Computed values

[r²SCAN] Mn-decorated Σ5(001) twist GB in fcc-Ir, 1.35 solute atoms per nm² (remark: this method missed its lab check; the functionals disagree on the sign): energy change on moving the solute from its most stable bulk Ir site to the most stable segregation site (negative if bound) = -0.21 eV